Calculations on a parallel bilayer of SnS2 with its upper layer shifted 7/12 of the cell's long diagonal from AbC CaB stacking (sites lettered from the bottom, anions in capitals, AbC AbC is at 1/3) with r²SCAN+rVV10 (remark: not checked against measurements) yield a stacking energy relative to AbC AbC of 14.71 meV per unit cell and a vdW gap d_vdW (atomic plane to atomic plane) of 3.179 Å. With r²SCAN+rVV10, we obtain for a slab of Pca2_1 HfO₂(111) in contact on both sides with the (111) surface of short-circuited platinum electrodes (6 cation planes thick, fcc Pt strained to fit the film, abrupt single-domain model, polarization counted from cubic fluorite, planes counted from the interface that the polarization points away from) (remark: not checked against measurements; an electrode reconstructed) a cation–anion polar displacement along the film normal in cation plane 1 of 0.14 Å, a cation–anion polar displacement along the film normal in cation plane 2 of 0.17 Å, a cation–anion polar displacement along the film normal in cation plane 3 of 0.17 Å, a cation–anion polar displacement along the film normal in cation plane 4 of 0.17 Å, a cation–anion polar displacement along the film normal in cation plane 5 of 0.17 Å and a cation–anion polar displacement along the film normal in cation plane 6 of 0.23 Å. Calculations on the step in which adsorbed CH₃C(O)CHCHCHCH and adsorbed O react to give adsorbed CH₃C(O)CHCHCHC and adsorbed OH on Rh(211) with optB88-vdW//rev-vdW-DF2 (remark: not checked against measurements) yield an energy change of the surface reaction, each species adsorbed on its own of -0.69 eV. With PBE0-D3(BJ)//ωB97X-D3(BJ), we obtain for the gas-phase ion-pair formation e⁻ + CuCl(PMe3) → CuCl⁻ + PMe3⁺ + e⁻ (remark: not checked against measurements) a thermochemical threshold at 0 K of 8.53 eV. Calculations on a (110) superlattice of rutile TiO2 and HfO2 (1 and 3 cation planes in turn, stress-free, space group Pm, the ideal rutile cell's axes a ≤ b, single domain at 0 K and fixed strain) with r²SCAN+rVV10 with PBEsol's Born charges and ε∞ (remark: this method missed its lab check; the cell is polar, so this may be a frozen ferroelectric's response; undoped rutile TiO2 comes out much too soft) yield a static relative permittivity ε_r (lowest principal value) of 28.2, a middle principal value of the diagonalised static permittivity tensor of 29.5 and a maximum principal static relative permittivity of 32.6. Calculations on an O atom (bonded to 1 In, 2 Ga and 1 Zn; 3.27 Å from the defect) at interstitial H (charge -1; as H on metal; nearest metals Ga at 1.5 Å, Zn at 2.7 Å, Ga at 2.8 Å, Ga at 3.0 Å and In at 3.0 Å) in InGaZnO₄ (amorphous, low density, 5.24 g/cm³) with r2SCAN (remark: such values missed their lab check; a learned potential made the glass; usually not the lowest form at this charge) yield an oxygen-17 quadrupolar coupling C_Q of 4.64 MHz and an asymmetry parameter of the nuclear quadrupole interaction of 0.55. With r²SCAN-D4/SMD//B3LYP-D4, we obtain for HBr attack on an InCl₂(H₂O)-NH₂ cluster representing InN with In–N bond rupture in aqueous medium (with 3 extra waters treated explicitly, 1 mol L⁻¹ preassembled etchant, metal first coordinates the incoming group) (remark: this method missed its lab check; includes the metal's uptake of water; the metal may hold too few waters) a Gibbs free energy of the reactant complex relative to the separated reactants at 25 °C of -54.3 kJ mol⁻¹, a G_rel of the intermediate after coordination of a new non-water ligand to the metal and before bond cleavage (25 °C, reference: separated reactants) of -60.7 kJ mol⁻¹, a relative free energy of TS2 at 25 °C (In-N cleavage, separated reactants taken as zero) of -9.8 kJ mol⁻¹ and a free energy of the product complex with respect to the isolated reactants at 25 °C of -46.3 kJ mol⁻¹. With LAK on r²SCAN geometries, we obtain for 4H-SiC (P63mc) with P on 2.08% of the Si sites (1.0×10²¹ cm⁻³) (periodic array of neutral dopants, site beside 4 C (quasi-cubic), at the undoped r2SCAN lattice, site symmetry 3m, no spin-orbit coupling) (remark: the same calculation in HSE06 missed its lab check; another form is close in energy, and other methods may prefer it) a theoretical bandgap shift upon doping, measured between the host-like band edges of -0.028 eV. With PBEsol, we obtain for the band of the O-H stretch of OH bonded to Si (3 modes per cell) at the reacting site before the step O-H* + Hf(OMe)4 → O-Hf(OMe)3* + MeOH on OH-terminated α-cristobalite SiO₂(101) with 4.9 single Si-OH groups per nm² (simulation cell of 1.6 nm²) (remark: not checked against measurements) an infrared band strength per cell for out-of-plane polarisation of 4.0 km/mol. Calculations on Fe on Ga's site next to a vacancy of Ga in wurtzite GaN in P63mc (charge -3, spin 5/2, about C1 symmetry, nucleus: Ga with 4 N at 1.92 to 1.96 Å, 3.2 Å from the atom with the most spin, the lower in isotropic coupling's size of 2 such) with HSE06 (remark: the isotropic part lacks core polarization) yield a Fermi contact term for ⁶⁹Ga of 6.11 MHz and an axial hyperfine coupling constant b of ⁶⁹Ga (with A∥ = a + 2b) of 0.86 MHz. With r2SCAN, we obtain for substitutional W at the Al site of the Σ5 (310)[001] symmetric tilt grain boundary in CsCl-type RhAl (solute on the roomiest Al site, 0.84 nm² of boundary per solute atom) (remark: not checked against measurements) an E_seg relative to a substitutional site in bulk RhAl (negative if bound) of -1.47 eV. Calculations on a C atom (in C7H11HfN; bonded to H, 2 C and Hf; one of 5 alike) of the adsorbed product of the step O-H* + O-Hf(C5H5)(NMe2)2* → (O)2Hf(C5H5)(NMe2)* + HNMe2 (earlier: HfCp(NMe2)3 binds at O-H and loses NMe2 as HNMe2) on hydroxylated m-HfO₂(-111) slab with 2.3 singly coordinated and 2.3 bridge-bonded OH groups per nm² of surface (0.76 nm⁻² coverage) with PBEsol ΔSCF on r²SCAN+rVV10 geometries (remark: not checked against measurements; the product may have lower forms) yield a C 1s CLS (zero at C attached to H, 2 C and Hf in gas-phase Hf(C5H5)(NMe2)3) of -0.43 eV. With PBE0-D3(BJ)//ωB97X-D3(BJ), we obtain for the gas-phase dissociative electron attachment e⁻ + Nb(NEt2)2 → Nb(NEt2) + NEt2⁻ (remark: not checked against measurements) a thermochemical threshold at 0 K of 2.97 eV. Calculations on a Si dangling bond (backed by two Si and one O) near the interface of HfO2/SiO2 on Si(001) (0.6 Å into the Si from interface 1, the upper (001) face of Si against SiO2, total charge 0, reaction: Si-H + NH3 → Si-NH2 + H2) with RPBE (remark: one path at one site in one model; an end point may not be fully relaxed; not checked against measurements) yield an E(initial) w.r.t. isolated passivated site (q = 0) + gas-phase NH₃ of 1.25 eV, an energy of the transition state with respect to a lone neutral passivated site and a free NH₃ molecule of 2.37 eV and an energy of the final state with respect to the neutral passivated site alone and a free NH₃ molecule of 1.17 eV. Calculations on the N dopant at the O site of amorphous In-Zn-O with cation ratio In:Zn = 1:5 (O site with original O–Zn bond lengths of 1.94, 1.96, 1.96 and 2.03 Å, E_F at the CBM, referenced to ½N₂ and ½O₂) with r2SCAN (remark: a learned potential made the glass; not checked against measurements, and a related check on crystals missed; a single hole may be bound too weakly; one site in one model) yield a defect formation energy E^f[X^q] for q = 0 of 4.62 eV. Calculations on Ge–H bond scission by HF₂⁻(aq) in the Ge(GeH₃)₂(OH)-H cluster model of germanium (3 additional explicit H₂O, etchant at 1 mol L⁻¹, associative reaction path) with PBE0-D3(BJ)/SMD//B3LYP-D4 (remark: this method missed its lab check; the change with temperature is unreliable; ωB97M-V's barriers for Ge and SiGe are far above those from measured etch rates) yield a log10 k (Eyring, per bond, k in s⁻¹, 80 °C, 1 M etchant) of -5.7. With transition-state theory on HSE06-D3(BJ)//r²SCAN+rVV10 with a ωB97M-V cluster correction, we obtain for the etch step (*Ge)2(*GeH)GeH + MeOH(g) → (*Ge)2(*GeH)Ge(OCH3) + H2(g) (MeOH replacing H) on Ge(100)(2×1) with two H atoms per dimer (one on each Ge) (in-plane cell area of 1.28 nm²) (remark: r2SCAN+rVV10 missed its lab check on barriers) a log10(r/s⁻¹) for barrier crossing per vacant site from the gas at 1 Torr and 25 °C of -23.9, a log10(r/s⁻¹) for barrier crossing per vacant site from the gas at 1 Torr and 250 °C of -12.8, a log10(r/s⁻¹) for barrier crossing per vacant site from the gas at 1 Torr and 600 °C of -6.7, a log₁₀[k(25 °C)/s⁻¹] for reaction from the adsorbed complex of -18.6, a log₁₀[k(250 °C)/s⁻¹] for reaction from the adsorbed complex of -5.8 and a log₁₀[k(600 °C)/s⁻¹] for reaction from the adsorbed complex of 1.0. With r²SCAN+rVV10//rev-vdW-DF2, we obtain for the C(CH₂CH₃)CH₂CH₂CHCHCH ring adsorbed on Mo(321) (remark: the same calculation in rev-vdW-DF2 missed its lab check) an E_ad (negative = bound) of -3.40 eV and a formation energy w.r.t. CH₄(g) + H₂(g) of 5.24 eV. With r²SCAN on r²SCAN+rVV10 geometries, we obtain for a B atom (bonded to 4 H and B) of intact adsorbed B2H6 on Ru(0001) slab with an ordered (2×2) overlayer of O adatoms in threefold hcp positions (¼ monolayer) (0.99 nm⁻² coverage) (remark: at best metastable, as a reacted form is lower) a B Bader charge (ground state) of 1.81 e, a Bader atomic charge q(B) in the core-hole final state, hole charge counted of -0.19 e and an extra electrons in the adsorbate's Bader volumes with the core hole relative to the ground state (overestimate of charge transfer) of 0.76. With harmonic transition-state theory on optB88-vdW//rev-vdW-DF2, we obtain for the H-elimination step cyclo[CH₂CH₂CH₂CH₂CH]* → cyclo[CH₂CH₂CH₂CHCH]* + H* on an W(110) slab (remark: the same calculation in rev-vdW-DF2 missed its lab check on barriers) a log₁₀ of the forward rate constant k_f (s⁻¹) at 200 °C of 11.8, a log₁₀ of the forward rate constant k_f (s⁻¹) at 300 °C of 12.0, a log₁₀ of the forward rate constant k_f (s⁻¹) at 400 °C of 12.2 and a log10 of the site-normalized backward rate constant in s⁻¹ at unit coverages, 300 °C of 5.1. With r2SCAN, we obtain for Zr-doped o-HfO₂ (Pca2₁) at 75% of the cation sites, with the dopants layered in successive adjacent cation planes perpendicular to a (uniform switching with interconversion of polar and spacer layers, Zr₂₄Hf₈O₆₄ supercell, no external stress) (remark: not checked against measurements; another path to the same state is lower) a transition-state energy for polarization switching, relative to the initial polar state of 74.6 meV per formula unit. With ωB97X-D3(BJ), we obtain for gaseous SiH2 (name: silylene) a harmonic frequency 1 of 3 (lowest to highest) of 1035 1/cm, a harmonic frequency 2 of 3 (lowest to highest) of 2084 1/cm and a harmonic frequency 3 of 3 (lowest to highest) of 2086 1/cm. Calculations on one chromium atom on a free-standing graphene sheet with a double-vacancy defect with r²SCAN+rVV10 (remark: this method missed its lab check) yield an E_bind at the most favourable binding site, free-atom reference, positive when bound of 5.19 eV, a penetration transition-state energy vs. free atom of -4.66 eV, a formation energy at the most stable site, referenced to bulk Cr of -1.44 eV, a saddle-point energy for Cr permeation through the sheet, relative to bulk Cr of -0.91 eV, a lowest-energy-site energy with respect to an adatom on the pristine monolayer of -4.78 eV and a transition-state energy of through-layer migration, adatom on the pristine layer as reference of -4.24 eV. Calculations on the reaction Cu* + Cl* + Hhfac(g) → Cu(hfac)* + HCl(g) at a top Cu atom (originally bonded to 4 Cl) on CuCl₂ (001) (cell area 1.67 nm²) with r²SCAN+rVV10 (remark: not checked against measurements; a lower magnetic state may exist) yield an energy change on ligand uptake of 1.43 eV.